- amorphous silicon sodium oxide (Na/(Si+Na) = 0.34): r2SCAN+rVV10 (remark: a learned potential made the glass) density 2.347 g/cm³, Young's modulus 52.5 GPa, mean coordination of the cations 4.35, mean bond length 1.948 Å, formation energy -2.80 eV/atom
- amorphous Ge3Te7: r2SCAN+rVV10 (remark: a learned potential made the glass) density 5.412 g/cm³, Young's modulus 21.9 GPa, mean coordination 2.69, mean bond length 2.694 Å, formation energy 0.0625 eV/atom
- amorphous SiMgYON (29.9 at.% Si, 10.1 at.% Mg, 2.1 at.% Y, 27.2 at.% O and 30.7 at.% N): r2SCAN+rVV10 (remark: a learned potential made the glass) density 3.008 g/cm³, Young's modulus 161 GPa, mean coordination of the cations 4.29, mean bond length 1.848 Å, formation energy -1.98 eV/atom
- amorphous silicon phosphorus boron oxide (P/(Si+P+B) = 0.3, B/(Si+P+B) = 0.14): r2SCAN with HSE06's shift (remark: a learned potential made the glass) calculated Tauc gap 7.57 eV, refractive index at 633 nm 1.498